the (11-20) β-Ca3N2 surface was studied in r2SCAN, where its surface energy per unit area equals 1.07 J m⁻². the (0001) LaBi2Te4I surface (P3m1) (a different cut) was studied in r2SCAN+rVV10, where its surface energy per unit area equals 0.15 J m⁻². Within r2SCAN+rVV10, the (021) Sr2MgBi2 surface (Cmc2_1) (remark: may be polar) is found to have a surface energy per unit area of 0.71 J m⁻². the (001) Mg6Be24Se25S5 surface (Pm) was studied in r2SCAN+rVV10, where its surface energy per unit area equals 0.66 J m⁻². Within r2SCAN+D4, the (01-12) surface of WMo6 (R-3m) is found to have a surface energy per unit area of 3.70 J m⁻². Within r2SCAN, the (20-1) MgGa4Al7Nb3O24 surface (Cm) is found to have a surface energy per unit area of 1.05 J m⁻². the (0001) MoSe2 surface (P6_3mc) was studied in r2SCAN+rVV10, where its surface energy per unit area equals 0.19 J m⁻². Within r2SCAN, the (0001) HfGeI6 surface (R3) is found to have a surface energy per unit area of 0.03 J m⁻².